{"formula": "amorphous InGaZnO4", "case": "O atom (bonded to 2 In and 1 Ga; 3.43 Å from the defect) at interstitial H (charge -1; as a hydroxyl; nearest metals Ga at 2.4 Å, Zn at 2.6 Å, In at 2.8 Å, Ga at 3.1 Å and Zn at 3.3 Å)", "xc": "HSE06 on r2SCAN geometries", "remark": "such values missed their lab check; a learned potential made the glass; metals trap two of the electrons, and in HSE06 such forms are almost never as stable as charge +1; includes a lasting rearrangement of the glass", "¹⁷O QCC (C_Q) [MHz]": 4.39}
{"formula": "a-InGaZnO (In:Ga:Zn = 10:1:1)", "case": "O atom (bonded to 2 In and 1 Zn; 3.65 Å from the defect) at interstitial H (charge +1; as a hydroxyl; nearest metals In at 2.7 Å, In at 2.7 Å, In at 2.8 Å, In at 2.8 Å and In at 2.9 Å)", "xc": "LAK on r2SCAN geometries", "remark": "such values missed their lab check; a learned potential made the glass", "¹⁷O QCC (C_Q) [MHz]": 3.60}
{"formula": "In-Zn-O in the amorphous phase (In:Zn at. ratio 1:1)", "case": "O atom (of a hydroxyl; neighbours In at 2.19 Å (which has 5 O), In at 2.48 Å (6 O), In at 2.56 Å (6 O); H at 0.969 Å; 0.97 Å from the defect) at interstitial H (charge +1; as a hydroxyl; nearest metals Zn at 2.3 Å, Zn at 2.5 Å, In at 2.6 Å, Zn at 2.9 Å and In at 2.9 Å)", "xc": "HSE06 on r2SCAN geometries", "remark": "such values missed their lab check; a learned potential made the glass", "¹⁷O QCC (C_Q) [MHz]": -6.25, "asymmetry parameter η of the electric field gradient tensor": 0.59}
{"formula": "Ga-Zn-O in the amorphous phase (Ga:Zn at. ratio 1:2)", "case": "O atom (bonded to 1 Ga and 3 Zn; 3.15 Å from the defect) at an O vacancy (charge 0; the missing O was bonded to 2 Ga and 1 Zn; nearest metals Ga at 1.6 Å, Ga at 1.6 Å, Zn at 2.9 Å, Zn at 3.4 Å and Zn at 3.4 Å)", "xc": "LAK on r2SCAN geometries", "remark": "such values missed their lab check; a learned potential made the glass; includes a lasting rearrangement of the glass", "¹⁷O QCC (C_Q) [MHz]": 2.87}
{"formula": "a-InGaZnO (In:Ga:Zn = 4:2:3)", "case": "O atom (bonded to 1 In, 1 Ga and 1 Zn at 1.85 to 2.08 Å), defect-free quenched configuration #2", "xc": "r2SCAN with semicore states", "remark": "such values missed their lab check; a learned potential made the glass", "¹⁷O QCC (C_Q) [MHz]": 4.10}
{"formula": "a-InGaZnO (In:Ga:Zn = 1:1:4)", "case": "O atom (bonded to 1 In, 1 Ga and 2 Zn; 3.32 Å from the defect) at an O vacancy holding two H (charge +2; as one H on metal and a hydroxyl; the missing O was bonded to 1 In and 3 Zn; nearest metals Zn at 1.9 Å, Zn at 2.0 Å, Zn at 2.4 Å, In at 2.6 Å and Ga at 3.1 Å)", "xc": "r²SCAN", "remark": "such values missed their lab check; a learned potential made the glass", "¹⁷O QCC (C_Q) [MHz]": -1.80, "asymmetry parameter η of the electric field gradient tensor": 0.77}
{"formula": "amorphous In2O3 (a-In2O3)", "case": "O atom (bonded to 4 In; 3.65 Å from the defect) at an O vacancy (charge +2; the missing O was bonded to 3 In; nearest metals In at 2.1 Å, In at 2.1 Å, In at 2.3 Å, In at 3.5 Å and In at 3.6 Å)", "xc": "r²SCAN", "remark": "such values missed their lab check; a learned potential made the glass; includes a lasting rearrangement of the glass", "¹⁷O QCC (C_Q) [MHz]": -2.06, "asymmetry parameter η of the electric field gradient tensor": 0.76}
{"formula": "a-InGaZnO (In:Ga:Zn = 1:3:2)", "case": "O atom (bonded to 3 Ga; to 2 Ga and 1 Zn without the defect; 1.64 Å from the defect) at an O vacancy (charge +2; the missing O was bonded to 3 Ga; nearest metals Ga at 1.7 Å, Ga at 1.9 Å, Zn at 3.1 Å, Zn at 3.3 Å and Ga at 3.4 Å)", "xc": "HSE06 on r2SCAN geometries", "remark": "such values missed their lab check; a learned potential made the glass; includes a lasting rearrangement of the glass", "¹⁷O QCC (C_Q) [MHz]": 6.37}
{"formula": "amorphous Ga2O3 (a-Ga2O3)", "case": "O atom (bonded to 3 Ga; 3.00 Å from the defect) at interstitial H (charge +1; as a hydroxyl; nearest metals Ga at 2.3 Å, Ga at 2.4 Å, Ga at 2.4 Å, Ga at 2.8 Å and Ga at 3.0 Å)", "xc": "HSE06 on r2SCAN geometries", "remark": "such values missed their lab check; a learned potential made the glass", "¹⁷O QCC (C_Q) [MHz]": 5.53}
{"formula": "In-Ga-O in the amorphous phase (In:Ga at. ratio 1:1)", "case": "O atom (bonded to 2 In and 2 Ga at 1.95 to 2.65 Å), defect-free quenched configuration #1", "xc": "r2SCAN with semicore states", "remark": "such values missed their lab check; a learned potential made the glass", "¹⁷O QCC (C_Q) [MHz]": 3.36}
{"formula": "In-Ga-O in the amorphous phase (In:Ga at. ratio 2:1)", "case": "O atom (bonded to 3 In and 1 Ga; 2.84 Å from the defect) at an O vacancy holding one H (charge +1; as H on metal; the missing O was bonded to 2 In and 1 Ga; nearest metals In at 2.0 Å, In at 2.1 Å, Ga at 2.8 Å, In at 3.1 Å and Ga at 3.2 Å)", "xc": "r²SCAN", "remark": "such values missed their lab check; a learned potential made the glass; includes a lasting rearrangement of the glass", "¹⁷O QCC (C_Q) [MHz]": 2.32, "asymmetry parameter η of the electric field gradient tensor": 0.65}
{"formula": "a-InGaZnO (In:Ga:Zn = 3:1:2)", "case": "O atom (bonded to 2 In and 1 Zn at 1.94 to 2.20 Å), defect-free quenched configuration #3", "xc": "r2SCAN with semicore states", "remark": "such values missed their lab check; a learned potential made the glass", "¹⁷O QCC (C_Q) [MHz]": 3.38}